Calculated properties

H2Mg2SiO5 (space group Imm2, orthorhombic) (+2% biaxial strain in (001), no Poisson relaxation) was studied in r2SCAN, where its ⟨dNN⟩ equals 1.469 angstrom, its shortest Si–neighbor distance in the first coordination shell equals 1.626 angstrom and its distance from Si to its farthest first-shell neighbor equals 1.653 angstrom.